DFT results

Within PET-OMat-S (machine-learned potential), La$_2$CdCu intermetallic (Amm2) (remark: without LO-TO splitting) is found to have a top optical phonon of 140 cm-1.